DFT results

r²SCAN molecular dynamics predicts that the recoil ejection of Hf from the surface of fluorinated monoclinic HfO₂(001) with 7.6 bridging F per nm² (kick along the outward normal to the Hf atom, which has 4 Hf-O and 2 Hf-F bonds to the surface and lies 1.13 Å below the highest atom, 1.06 nm² cell at 0 K, one trajectory after a recoil of 17.35 eV, the departing fragment being the kicked atoms with any ligands that hung on them, less any that have broken away) (remark: may be off, as the trajectory didn't conserve energy well) has a sphere-integrated spin magnetization of the escaping fragment at 13.72 fs of 0.00 μ_B, a sphere-integrated spin magnetization of the escaping fragment at 25.44 fs of 0.00 μ_B, a sphere-integrated spin magnetization of the escaping fragment at 41.09 fs of 0.00 μ_B, a sphere-integrated spin magnetization of the escaping fragment at 58.63 fs of 0.00 μ_B, a sphere-integrated spin magnetization of the escaping fragment at 76.63 fs of 0.00 μ_B and a sphere-integrated spin magnetization of the escaping fragment at 103.55 fs of 0.00 μ_B.